{"formula": "α-cristobalite SiO2(101) surface with 4.9 single silanol groups per nm²", "case": "band of the antisymmetric deformation of CH3 bonded to O (6 modes per cell) at the reacting site after the step Hf-O-H* + Ti(OMe)4 → Hf-O-Ti(OMe)3* + MeOH (earlier: HfCl4 binds at O-H and loses Cl as HCl, then H2O replaces the grafted group's Cl with OH, releasing HCl (three times)), 1.6 nm² cell", "xc": "r²SCAN+rVV10", "remark": "not checked against measurements; the product may have lower forms", "infrared intensity (per cell, field normal to the surface) [km/mol]": 9.5}
{"formula": "amorphous In-Ga-Zn oxide (In:Ga:Zn = 3:1:1)", "case": "O atom (bonded to 2 In and 2 Zn; 3.93 Å from the defect) at an O vacancy holding one H (charge +1; as H on metal; the missing O was bonded to 2 In and 2 Zn; nearest metals Zn at 1.7 Å, Zn at 1.8 Å, In at 2.5 Å, In at 2.7 Å and Zn at 3.6 Å)", "xc": "r2SCAN", "remark": "not checked against measurements; a learned potential made the glass; without the cell's charged background, about 0.2 eV higher per unit of positive charge; with the core hole its sign may differ", "initial-state O 1s binding-energy shift (relative to its element's mean in the defect-free film) [eV]": -0.85, "initial-state O 1s binding-energy shift (relative to the same atom without the defect) [eV]": 0.04}
{"formula": "amorphous GaZnO_x (Ga/Zn = 2/1)", "case": "O atom (bonded to 2 Ga and 2 Zn at 1.85 to 2.27 Å), defect-free, quenched sample 5", "xc": "HSE06 on r²SCAN geometries", "remark": "such values missed their lab check; a learned potential made the glass", "quadrupole coupling C_Q of ¹⁷O [MHz]": -3.42}
{"formula": "MgAl2O4", "sg": "Fd-3m, #227", "case": "spinel structure, in tension along [100], other stresses relaxed", "xc": "HSE06 on r²SCAN geometries", "remark": "the same calculation in r2SCAN missed its lab check; in r2SCAN an instability sets in before the peak", "ideal tensile strength (estimated at r2SCAN's peak strain) [GPa]": 25.1}
{"formula": "amorphous Ga-Zn oxide (Ga:Zn = 1:5)", "case": "Zn atom (bonded to 4 O; 2.30 Å from the defect) at an O vacancy (charge 0; the missing O was bonded to 1 Ga and 3 Zn; nearest metals Ga at 1.4 Å, Zn at 1.7 Å, Zn at 2.0 Å, Zn at 2.3 Å and Zn at 3.4 Å)", "xc": "r2SCAN", "remark": "not checked against measurements; a learned potential made the glass; with the core hole its sign may differ", "initial-state Zn 1s binding-energy shift (relative to its element's mean in the defect-free film) [eV]": 0.36, "initial-state Zn 1s binding-energy shift (relative to the same atom without the defect) [eV]": 0.22}
{"formula": "anatase (TiO2)", "case": "substitutional cobalt impurity at the titanium site (CoTi), charge -1, spin 2, about Cs symmetry, nucleus: O with 2 Ti at 1.86 to 1.94 Å and 1 Co at 1.99 Å, 1.99 Å from the atom with the most spin, mean of 2 alike", "xc": "PBEsol on HSE06 geometries", "isotropic ¹⁷O hyperfine coupling a [MHz]": -16.9, "axial ¹⁷O hyperfine coupling b (A∥ = a + 2b) [MHz]": -2.82, "quadrupole coupling eQVzz/h of ¹⁷O [MHz]": -1.83, "net spin on the atom (in its Voronoi cell) [electrons]": 0.102}
{"formula": "Si", "case": "gold at a substitutional site neighboring an interstitial sodium atom (Au_Si–Na_i), net spin 1 μB at charge +1 and 0 μB at charge 0", "xc": "DD-r²SCAN", "remark": "the spin is unsure; such values missed their lab check", "emission width at 0 K (electron capture at charge +1) [eV]": 0.11, "emission width at 0 K (hole capture at charge 0) [eV]": 0.11}
{"formula": "melt-quenched amorphous InGaZnO4 (quench rate 3 K/ps)", "case": "O atom (neighbours Zn at 1.97 Å (which has 4 O), In at 2.10 Å (6 O), In at 2.27 Å (5 O), In at 2.45 Å (6 O)), defect-free, quenched sample 8, 1 eV broadening, energy scale calibrated to ZnO's measured peak", "xc": "r²SCAN with a full core hole", "remark": "such values missed their lab check; a learned potential made the glass", "onset of the O K-edge absorption (where the cross-section reaches 0.25 Mb) [eV]": 531.57, "centroid of the O K-edge absorption (over 528 to 548 eV) [eV]": 538.22, "peak energy of the O K-edge absorption (1st of 4 peaks) [eV]": 533.4, "peak energy of the O K-edge absorption (2nd of 4 peaks) [eV]": 536.5, "peak energy of the O K-edge absorption (3rd of 4 peaks) [eV]": 542.4, "peak energy of the O K-edge absorption (4th of 4 peaks) [eV]": 545.0}
{"formula": "wurtzite Al0.67Sc0.33N alloyed with Mg and Ti at 4.17% and 4.17% of the cation sites, respectively", "case": "stress-free, one quasi-random Al28Sc16Ti2Mg2N48 cell, uniform polarization reversal through the layered hexagonal structure", "xc": "LDA", "remark": "not checked against measurements", "switching barrier [meV per formula unit]": 23.6, "energy of the reversed state relative to the start, with the dopants left in place [meV per formula unit]": 7.1, "spontaneous polarization (half the charge switched along c) [μC/cm²]": 102.6}
{"formula": "EtOH adsorbed on GaN(10-10), with one NH2 on each top Ga and one H on each top N", "case": "coverage 1.01 per nm², intact", "xc": "r²SCAN+rVV10", "remark": "not checked against measurements", "adsorption energy (negative if bound) [eV]": -0.72}
{"formula": "additional Fe atom in carbon-doped oxide (SiCOH) with one methyl per Si atom", "case": "mean over cells' lowest sites", "xc": "HSE06 on r²SCAN geometries", "remark": "not checked against measurements; the glass is a bond-switching model", "transition level above valence band (+2/+1) [eV]": 2.61, "transition level above valence band (+1/0) [eV]": 3.73, "transition level above valence band (0/-1) [eV]": 5.80}
{"formula": "gaseous BH2(OiPr)", "case": "name: isopropoxyborane", "xc": "binary-encounter-Bethe (BEB) theory on G0W0 levels//ωB97X-D3(BJ)", "remark": "not checked against measurements", "total electron-impact ionization cross section at 12 eV [Å²]": 0.0695, "total electron-impact ionization cross section at 15 eV [Å²]": 1.00, "total electron-impact ionization cross section at 20 eV [Å²]": 3.77, "total electron-impact ionization cross section at 30 eV [Å²]": 8.07, "total electron-impact ionization cross section at 50 eV [Å²]": 11.7, "total electron-impact ionization cross section at 70 eV [Å²]": 12.6}
{"formula": "HfZrO4", "sg": "Pc", "case": "La on Zr's site next to interstitial H, polar orthorhombic phase, Hf and Zr in alternate (001) planes, charge -1, spin 1/2, about C1 symmetry, nucleus: Zr with 7 O at 2.12 to 2.38 Å and 1 H at 2.43 Å, with the most spin", "xc": "HSE06", "remark": "not checked against measurements; this charge is never the stable one", "quadrupole coupling eQVzz/h of ⁹¹Zr [MHz]": -18.3, "field-gradient asymmetry η": 0.74}
{"formula": "oxygen vacancy (V_O) in amorphous indium zinc oxide with In:Zn = 5:1", "case": "mean over 4 sites with 4 In around the O site", "xc": "HSE06", "remark": "a learned potential made the glass; not checked against measurements; the RPA puts such levels lower in energy; some of its traps are shallow in r2SCAN, and may ionise in a larger cell; leaves out sites that trap nothing; at some sites another trap is over 1 eV lower", "transition level below conduction band (+2/0, after any downhill hop at each charge) [eV]": -0.96}
{"formula": "Mo3Si", "sg": "Pm-3n, #223", "case": "aluminum hopping between interstitial positions", "xc": "PBEsol on r²SCAN geometries", "remark": "not checked against measurements", "energy of the true interstitial above the lowest form, where it takes a host atom's site [eV]": 0.05}
{"formula": "amorphous Ga2O3 (a-Ga2O3)", "case": "Ga atom (bonded to 4 O at 1.83 to 1.92 Å) (the higher in coupling of 2 such), defect-free, quenched sample 6", "xc": "r2SCAN", "remark": "such values missed their lab check; a learned potential made the glass", "quadrupole coupling C_Q of ⁷¹Ga [MHz]": 32.6, "field-gradient asymmetry η": 0.09}
{"formula": "second transition state in the aqueous cleavage of the Si-P bond of SiF3-PH2 (a cluster model of phosphorus-doped silicon) by water", "case": "3 further explicit waters, in pure water, associative path; at this point: H transfer", "xc": "ωB97M-V/SMD//B3LYP-D4", "Si-P Wiberg bond order (bond to the leaving group)": 0.90, "intrinsic atomic orbital charge on the central Si [e]": 1.74, "intrinsic atomic orbital charge on the leaving P [e]": -0.22}
{"formula": "the aqueous cleavage of the Si-O bond of Si(OSiH3)(OH)2-OH (a cluster model of SiO2) by water", "case": "3 further explicit waters, in pure water, associative path", "xc": "r²SCAN-D4/SMD//B3LYP-D4", "remark": "this method missed its lab check", "Gibbs energy barrier at 25 °C (largest rise from the reactants or any minimum reached first) [kJ/mol]": 71.0, "log10 of the Eyring rate per bond in s⁻¹ (25 °C, in pure water)": 0.4}
{"formula": "AlN", "case": "substitutional gallium impurity at the aluminum site neighboring interstitial nitrogen (Ga_Al–N_i), charge +2, spin 1/2, about C1 symmetry, nucleus: N with 4 Al at 1.83 to 1.90 Å, 3.7 Å from the atom with the most spin", "xc": "HSE06", "isotropic ¹⁴N hyperfine coupling a [MHz]": 4.58, "axial ¹⁴N hyperfine coupling b (A∥ = a + 2b) [MHz]": 1.53, "quadrupole coupling eQVzz/h of ¹⁴N [MHz]": -0.35, "field-gradient asymmetry η": 0.81, "net spin on the atom (in its Voronoi cell) [electrons]": 0.026, "net s spin on the atom (in its PAW sphere) [electrons]": 0.002}
{"formula": "β-Si3N4", "sg": "P6_3/m, #176", "case": "substitutional magnesium impurity at the silicon site neighboring a silicon antisite on the nitrogen site (MgSi–SiN), on the N site with 3 Si neighbours at a mean 1.74 Å, net spin 0 μB at charge +3 and 1 μB at charge +2", "xc": "HSE06", "remark": "it has rearranged away from the named sites; such energies were too low in their lab check", "vertical emission energy if radiative (electron capture at charge +3) [eV]": 2.24, "vertical photoionization energy (electron release from charge +2) [eV]": 4.32, "vertical emission energy if radiative (hole capture at charge +2) [eV]": 1.45, "vertical photoionization energy (hole release from charge +3) [eV]": 3.53}
{"formula": "reaction SiH3CH3* → CH3* + SiH3* on Si-terminated CoSi2(111) precovered with 4.0 (Cp) per nm²", "case": "1.49 nm² cell", "xc": "r²SCAN+rVV10//rev-vdW-DF2", "remark": "the same calculation in rev-vdW-DF2 missed its lab check on clean surfaces' barriers; the layer has a lower arrangement that the search missed; the barrier may be too high, as the path starts above the reactants' lowest state; a structure isn't fully relaxed; the barrier may be too low, as DFT didn't follow the whole path", "activation barrier from the adsorbed reactant [eV]": 2.69, "energy of the transition state relative to the gas-phase reactant [eV]": 2.34}
{"formula": "solid Sn(S2CNEt2)4", "case": "molecular crystal, space group C2/c, 2 formula units per primitive cell", "xc": "PBE0-D4//rev-vdW-DF2", "remark": "the same calculation in rev-vdW-DF2 missed its lab check on differences between like compounds; melting and decomposition are ignored; this method overstates metal-organics' vapor pressures, on average over tenfold", "log10 of the vapor pressure in Pa (25 °C)": -16.4, "log10 of the vapor pressure in Pa (325 °C)": 2.9, "log10 of the vapor pressure in Pa (375 °C)": 4.3, "log10 of the vapor pressure in Pa (425 °C)": 5.6, "sublimation temperature at a vapor pressure of 1 Torr [K]": 575}
{"formula": "amorphous multicomponent oxide with In, Ga and Zn cations in a mole ratio of 1:3:6", "case": "O atom (bonded to 1 Ga and 2 Zn; 2.46 Å from the defect) at an O vacancy holding one H (charge +1; as H on metal; the missing O was bonded to 2 Ga and 2 Zn; nearest metals Zn at 1.8 Å, Ga at 1.9 Å, Ga at 2.4 Å, Zn at 2.4 Å and Ga at 3.5 Å)", "xc": "HSE06 on r²SCAN geometries", "remark": "such values missed their lab check; a learned potential made the glass", "quadrupole coupling C_Q of ¹⁷O [MHz]": 4.03}
{"formula": "Al(CH3CH(CH2)CH3)3 adsorbed on Al-terminated RuAl(100) precovered with 3.7 Cl per nm²", "case": "1.61 nm² cell", "xc": "rev-vdW-DF2", "remark": "this method missed its lab check on clean surfaces", "adsorption energy (negative if bound) [eV]": -2.02, "change in adsorption energy from the clean surface (positive if weaker) [eV]": -0.33}